First-principles data

[the study of a defect in HSE06 (on r²SCAN's structures)] NaAlO2 (space group I-42d), F on O's site: defect acceptor charge transition level (CTL) relative to EV from the HSE06 hybrid functional = 5.82 eV